First-principles data

crystal; case; method; remark; result
3C-SiC; Ga_C; DFT-HSE06; "a charge may not be stable; not checked against measurements"; highest stable charge state 3 e
gas-phase dissociative electron attachment e⁻ + SnH2(OMe2) → SnH(OMe2)⁻ (as loosely held pieces) + H; -; PBE0-D3(BJ)//ωB97X-D3(BJ); not checked against measurements; reaction threshold energy from thermochemistry at 0 K 1.70 eV
HfO2:Ti (Pca2₁, Ti on 6.25% of cation sites); (001) film, -3% biaxial strain, Hf30Ti2O64 SQS cell, homogeneous polarization switching via the tetragonal phase; DFT-PBEsol; "the same calculation in r2SCAN+rVV10 missed its lab check; the tetragonal structure is no minimum here, so the path may pass by others; real films switch at far lower fields"; "intrinsic coercive field from the maximum slope of the switching path, forward 21.2 MV/cm; ideal coercive field from the steepest point of the switching energy profile, backward 21.3 MV/cm"
P6₃mc phase of ZnO with 1.39% of its zinc atoms replaced by hafnium (5.9×10²⁰ cm⁻³); periodic charge-neutral doping, pristine r2SCAN lattice constants, SOC not included; LAK on r2SCAN geometries; not checked against measurements; rms electron–impurity matrix element times supercell volume at momentum transfer 0.40 Å⁻¹, 0.54 eV from the band edge 90 eV Å³
clean surface of InGaZnO4 in the amorphous phase; "surface Ga atom (bonded to 5 O; 4.1 Å below the adsorbate-free surface's top heavy atom) beside reacted GaMe3 (split into C2H6Ga (on O) and CH3 (on Ga)), adsorption density 0.86 nm⁻²"; r2SCAN+rVV10; "one small patch, and a learned potential made the glass; other products may be lower"; "smallest bond length d(Ga–O) 1.87 Å; longest Ga-O bond distance 2.08 Å"
reaction Ti(N(CH3)2)2(Cp)* → Ti(N(CH3)2)(Cp)* + N(CH3)2* on Si-terminated C49-TiSi2(021) (axes a < c < b); -; harmonic transition-state theory on r2SCAN+rVV10//rev-vdW-DF2; "the same calculation in rev-vdW-DF2 missed its lab check on barriers; the saddle has no imaginary mode on a rigid slab"; "log10 of the rate constant of the forward reaction in s⁻¹ at 200 °C 10.5; log10 of the rate constant of the forward reaction in s⁻¹ at 300 °C 10.8; log10 of the rate constant of the forward reaction in s⁻¹ at 400 °C 11.1; common logarithm of the rate constant of the back reaction in s⁻¹ per site, at 300 °C and unit coverages 3.1"
hydroxylated monoclinic HfO2(001), with 7.6 bridging OH per nm², after replacing 7.6 OH per nm² by Br; 1.05 nm² cell; HSE06//r2SCAN+rVV10; -; change in vacuum level on surface modification, aligned to the potential in the slab interior 1.24 eV
amorphous Si3N4 with 4.3 NH2 and 4.3 NH per nm²; reaction N-H* + HfCp2Cl2 → N-Hf(C5H5)2Cl* + HCl (HfCp2Cl2 = dichlorobis(cyclopentadienyl)hafnium), 1.16 nm² cell; ωB97M-V//r2SCAN+rVV10; "r2SCAN+rVV10 missed its lab check on barriers; its edge-sharing tetrahedra may be unusually reactive; one patch of a glass that a learned potential made; the slab has a lower form"; energy of the transition state with respect to the separated reactants -0.04 eV
F on O's site in amorphous In-Ga-Zn oxide (In:Ga:Zn = 1:4:1); at an O site originally bonded to Ga at 1.85 Å, Ga at 1.90 Å, Ga at 2.13 Å, Zn at 2.20 Å; DFT-r2SCAN; "a learned potential made the glass; not checked against measurements; one site in one model"; "energy change on filling the oxygen vacancy from ½F2 (charge 0 before and +1 after, Fermi level at the conduction band edge, negative if favourable) -4.65 eV; energy change on filling the oxygen vacancy from ½F2 (charge +2 before and +1 after, Fermi level at the conduction band edge, negative if favourable) -4.44 eV"
amorphous Al2O3 with 7.2 OH per nm²; "surface O atom (bonded to H and 2 Al, and to Hf of the adsorbate; donating an H bond to O; 1.4 Å below the adsorbate-free surface's top heavy atom) beside intact adsorbed HfCl4, coverage 0.90 per nm²"; r2SCAN+rVV10; "one small patch, and a learned potential made the glass; the surface is metastable, as it has a lower form; a bond of the surface opens"; "d_O-H 1.00 Å; smallest bond length d(O–Al) 1.87 Å; longest O-Al bond distance 1.92 Å; length of the O-Hf bond to the adsorbed species 2.35 Å; H···O distance of the donated hydrogen bond 1.76 Å"
Si vacancy near the interface of HfO2/SiO2 on Si0.75Ge0.25(001) strained to Si; 1.7 Å into the Si0.75Ge0.25 from interface 1, the upper (001) face of Si0.75Ge0.25 against SiO2, at a site bonded to 1 Ge + 3 Si; TASK; "one site in one model; one charge is only metastable; a nearby site is lower; a lower state of another sort isn't counted; includes a wider rearrangement of the stack; not converged with the cell's size; an unsure charge correction; the same calculation in HSE06 missed its lab check"; "thermodynamic charge transition level ε(0/-4) referenced to the Si0.75Ge0.25 valence band maximum -0.11 eV; thermodynamic charge transition level ε(-2/-4) referenced to the Si0.75Ge0.25 valence band maximum -0.72 eV"
H-terminated Ge(100)-(2×1) (one H per dimer atom); etch step (*Ge)2(*GeH)GeH + CF2(g) → (*Ge)2GeH-CF2-*GeH (CF2 inserting into the Ge-Ge dimer bond), 1.28 nm² surface cell; r2SCAN+rVV10; -; "outward dipole moment of the cell at the TS relative to the unreacted surface -0.01 e Å; charge q on the reacting C at the TS geometry by Hirshfeld partitioning 0.12 e; change in outward dipole moment per cell from the initial surface to the adsorbed products -0.21 e Å"